First-principles data

* K4Li4SeSTe2 (I4mm): WC energy of mixing from K2Li2SeTe and K2Li2STe in the P4mm structure -0.040 meV/atom